DFT results

We ran DFT-PBEsol on tetragonal Mg$_2$Sc$_2$Li [I4/mmm] and found that its crystal density is 2.226 g cm⁻³, its average distance from each atom to its closest neighbor is 2.987 angstrom, its cell length a is 3.404 angstrom, its lattice constant c is 18.73 angstrom and its mean Li-site bond distance (CN = 8) is 2.929 angstrom.
We ran r²SCAN+rVV10 on orthorhombic CaSnO$_2$ [Pmmn] and found that its crystal density is 4.353 g cm⁻³, its average distance from each atom to its closest neighbor is 2.069 angstrom, its cell length a is 3.453 angstrom, its b lattice parameter is 5.846 angstrom, its lattice constant c is 7.211 angstrom and its mean Ca-site bond distance (CN = 6) is 2.376 angstrom.
We ran DFT-PBEsol on trigonal Os$_2$Co$_3$Ge [P$\bar{3}$m1] and found that its crystal density is 14.47 g cm⁻³, its average distance from each atom to its closest neighbor is 2.428 angstrom, its cell length a is 4.074 angstrom, its lattice constant c is 5.030 angstrom and its mean Os-site bond distance (CN = 14) is 2.675 angstrom.
When tetragonal InMn$_2$Rh$_3$ [P4/mmm] is calculated with DFT (r2SCAN), the crystal density is 9.941 g cm⁻³, the average distance from each atom to its closest neighbor is 2.664 angstrom, the cell length a is 3.095 angstrom, the lattice constant c is 9.303 angstrom and the mean In-site bond distance (CN = 14) is 2.912 angstrom.
We ran DFT (r2SCAN) on trigonal PbHgSeTe [P3m1] and found that its crystal density is 6.785 g cm⁻³, its average distance from each atom to its closest neighbor is 2.840 angstrom, its cell length a is 4.487 angstrom, its lattice constant c is 25.87 angstrom and its mean Pb-site bond distance (CN = 4) is 3.098 angstrom.
When trigonal In$_2$Sb$_7$ [P$\bar{3}$1m] is calculated with DFT (r2SCAN), the crystal density is 6.220 g cm⁻³, the average distance from each atom to its closest neighbor is 3.063 angstrom, the cell length a is 6.209 angstrom, the lattice constant c is 8.651 angstrom and the mean Sb-site bond distance (CN = 12) is 3.600 angstrom.
When tetragonal AgAu$_2$PSe$_4$ [I$\bar{4}$2m] is calculated with DFT (r2SCAN), the crystal density is 7.137 g cm⁻³, the average distance from each atom to its closest neighbor is 2.398 angstrom, the cell length a is 5.964 angstrom, the lattice constant c is 11.10 angstrom and the mean Au-site bond distance (CN = 4) is 2.589 angstrom.
When trigonal ordered SnS$_{0.2}$Se$_{1.8}$ [P3m1] is calculated with r²SCAN+D3(BJ), the crystal density is 5.699 g cm⁻³, the average distance from each atom to its closest neighbor is 2.694 angstrom, the cell length a is 3.808 angstrom, the lattice constant c is 31.00 angstrom and the mean Sn-site bond distance (CN = 6) is 2.697 angstrom.
We ran DFT (r2SCAN) on tetragonal ordered Hf$_{0.5}$Zr$_{0.5}$SnO$_4$ [P422] and found that its crystal density is 7.857 g cm⁻³, its average distance from each atom to its closest neighbor is 2.033 angstrom, its cell length a is 5.163 angstrom, its lattice constant c is 5.035 angstrom and its mean Sn-site bond distance (CN = 4) is 1.997 angstrom.
We ran r²SCAN+rVV10 on trigonal ordered CaCd$_{0.5}$Zn$_{0.5}$OS [P3m1] and found that its crystal density is 4.050 g cm⁻³, its average distance from each atom to its closest neighbor is 2.186 angstrom, its cell length a is 3.778 angstrom, its lattice constant c is 11.74 angstrom and its mean Ca-site bond distance (CN = 3) is 2.294 angstrom.
When InAl5N5Sb [Cm] is calculated with DFT (r2SCAN), the crystal density is 4.254 g cm⁻³, the average distance from each atom to its closest neighbor is 1.953 angstrom, the cell length a is 10.79 angstrom, the b lattice parameter is 3.196 angstrom, the lattice constant c is 10.79 angstrom and the angle β between the conventional lattice vectors a and c is 112.1 °.
We ran DFT (r2SCAN) on rhombohedral Pt$_4$AsN$_7$ [R3] and found that its crystal density is 12.44 g cm⁻³, its average distance from each atom to its closest neighbor is 1.693 angstrom, its cell length a is 7.207 angstrom, its lattice constant c is 8.485 angstrom and its mean Pt-site bond distance (CN = 6) is 2.173 angstrom.
We ran DFT-PBEsol on tetragonal NbIr$_8$ [I4/mmm] and found that its crystal density is 21.00 g cm⁻³, its average distance from each atom to its closest neighbor is 2.713 angstrom, its cell length a is 8.181 angstrom, its lattice constant c is 3.854 angstrom and its mean Ir-site bond distance (CN = 12) is 2.727 angstrom.
We ran DFT (r2SCAN) on Sc2Nb2O7 [Fd-3m] and found that its crystal density is 5.225 g cm⁻³, its average distance from each atom to its closest neighbor is 2.070 angstrom, its cell length a is 9.952 angstrom and its mean Nb-site bond distance (CN = 6) is 2.038 angstrom.
When monoclinic Cu$_3$AlGa$_2$Te$_6$ [Cm] (ordered Cm structure with 33% unlike-atom pairs) is calculated with DFT (r2SCAN), the crystal density is 5.620 g cm⁻³, the average distance from each atom to its closest neighbor is 2.573 angstrom, the cell length a is 7.370 angstrom, the b lattice parameter is 12.76 angstrom, the lattice constant c is 14.11 angstrom and the angle β between the conventional lattice vectors a and c is 90.00 °.
We ran DFT (r2SCAN) on orthorhombic MoTiSe$_4$ [Cmmm] and found that its crystal density is 5.757 g cm⁻³, its average distance from each atom to its closest neighbor is 2.493 angstrom, its cell length a is 8.671 angstrom, its b lattice parameter is 8.815 angstrom, its lattice constant c is 3.469 angstrom and its mean Mo-site bond distance (CN = 6) is 2.522 angstrom.
We ran DFT (r2SCAN) on Y4AuAsSe2 [Imma] and found that its crystal density is 6.569 g cm⁻³, its average distance from each atom to its closest neighbor is 2.896 angstrom, its cell length a is 8.253 angstrom, its b lattice parameter is 11.65 angstrom and its lattice constant c is 8.258 angstrom.
When ε-FeSi [P213] (-4.5% biaxial strain in the (110) plane) is calculated with hybrid DFT (HSE06), the crystal density is 7.073 g cm⁻³, the average distance from each atom to its closest neighbor is 2.185 angstrom, the shortest Fe–X distance (X in the first shell) is 2.163 angstrom, the distance from iron to the furthest atom in its first coordination sphere is 2.714 angstrom and the strain along the (110) plane normal is 2.647 %. Measurements on unstrained FeSi (fersilicite, P213) find a density of 6.18 g/cm³ (calculated from unit cell, X-ray density).
When V4N [Pm-3m] is calculated with DFT-PBEsol, the crystal density is 6.158 g cm⁻³, the average distance from each atom to its closest neighbor is 2.104 angstrom, the cell length a is 3.887 angstrom and the mean distance between the V site and its first-shell neighbors is 2.480 angstrom.
We ran DFT (r2SCAN) on tetragonal ordered CaMg$_{0.5}$Zn$_{1.5}$Ag$_2$ [P$\bar{4}$m2] and found that its crystal density is 5.865 g cm⁻³, its average distance from each atom to its closest neighbor is 2.740 angstrom, its cell length a is 4.182 angstrom, its lattice constant c is 11.85 angstrom and its mean distance between the Zn site and its first-shell neighbors is 2.653 angstrom.
We ran DFT (r2SCAN) on cubic VSi [Fm$\bar{3}$m] and found that its crystal density is 4.549 g cm⁻³, its average distance from each atom to its closest neighbor is 2.434 angstrom, its cell length a is 4.868 angstrom and its shortest interatomic distance involving V is 2.434 angstrom.
We ran DFT-PBEsol on hexagonal Ni$_7$Au$_2$ [P$\bar{6}$2m] and found that its crystal density is 12.16 g cm⁻³, its average distance from each atom to its closest neighbor is 2.414 angstrom, its cell length a is 7.024 angstrom, its lattice constant c is 2.573 angstrom and its mean Au-site bond distance (CN = 11) is 2.605 angstrom.
When trigonal ordered GeWS$_{1.5}$Se$_{2.5}$ [P3m1] is calculated with r²SCAN+rVV10, the crystal density is 6.705 g cm⁻³, the average distance from each atom to its closest neighbor is 2.479 angstrom, the cell length a is 3.443 angstrom, the lattice constant c is 24.23 angstrom and the mean Ge-site bond distance (CN = 6) is 2.484 angstrom.
We ran DFT (r2SCAN) on CoV2Si2 [P4/mbm] and found that its crystal density is 5.748 g cm⁻³, its average distance from each atom to its closest neighbor is 2.313 angstrom, its cell length a is 5.766 angstrom, its lattice constant c is 3.772 angstrom and its mean Co-site bond distance (CN = 4) is 2.215 angstrom.
We ran DFT (r2SCAN) on rhombohedral Ni$_2$AgAl$_4$ [R3m] and found that its crystal density is 5.600 g cm⁻³, its average distance from each atom to its closest neighbor is 2.526 angstrom, its cell length a is 2.798 angstrom, its lattice constant c is 43.73 angstrom and its mean Ag-site bond distance (CN = 12) is 2.774 angstrom.
When Mn5Fe2Co3 [P4/mmm] is calculated with DFT-PBEsol, the crystal density is 8.570 g cm⁻³, the average distance from each atom to its closest neighbor is 2.414 angstrom, the cell length a is 2.792 angstrom, the lattice constant c is 13.99 angstrom and the mean Co-site bond distance (CN = 14) is 2.586 angstrom.
We ran r²SCAN+D3(BJ) on triclinic C$_{26}$H$_{10}$N$_4$O$_4$ [P$\bar{1}$] and found that its crystal density is 1.553 g cm⁻³, its average distance from each atom to its closest neighbor is 1.201 angstrom, its cell length a is 7.476 angstrom, its b lattice parameter is 7.596 angstrom, its lattice constant c is 8.750 angstrom and its mean O-site bond distance (CN = 2) is 1.368 angstrom.
When tetragonal Rb$_2$CaMgAs$_2$ [P$\bar{4}$m2] is calculated with hybrid DFT (HSE06), the crystal density is 3.348 g cm⁻³, the average distance from each atom to its closest neighbor is 3.121 angstrom, the cell length a is 4.861 angstrom, the lattice constant c is 8.083 angstrom and the mean As-site bond distance (CN = 4) is 2.862 angstrom.
We ran DFT (r2SCAN) on trigonal MgHgCdSe$_3$ [P3m1] and found that its crystal density is 5.627 g cm⁻³, its average distance from each atom to its closest neighbor is 2.620 angstrom, its cell length a is 4.313 angstrom, its lattice constant c is 21.04 angstrom and its mean Se-site bond distance (CN = 4) is 2.638 angstrom.
We ran DFT-PBEsol on cubic GeHf$_5$N$_8$ [F$\bar{4}$3m] and found that its crystal density is 10.25 g cm⁻³, its average distance from each atom to its closest neighbor is 2.038 angstrom, its cell length a is 8.872 angstrom and its mean distance between the Hf site and its first-shell neighbors is 2.158 angstrom.
When ZnSc3AsTe4 [P1] is calculated with DFT (r2SCAN), the crystal density is 4.274 g cm⁻³, the average distance from each atom to its closest neighbor is 2.647 angstrom, the cell length a is 7.653 angstrom, the b lattice parameter is 7.656 angstrom, the lattice constant c is 11.68 angstrom and the mean Sc-site bond distance (CN = 4) is 2.759 angstrom.
We ran DFT (r2SCAN) on tetragonal Ta$_4$Ni [I4/m] and found that its crystal density is 15.60 g cm⁻³, its average distance from each atom to its closest neighbor is 2.750 angstrom, its cell length a is 7.096 angstrom, its lattice constant c is 3.309 angstrom and its mean Ni-site bond distance (CN = 14) is 2.966 angstrom.